DFT results

Q: What does r2SCAN meta-GGA give for La2SiO4 [R-3m]?
A: The crystal density is 5.62 g/cm³, the signed distance to the hull of all other phases (positive above) is 343 meV atom⁻¹ and the cohesive energy of the solid is 6.46 eV/atom.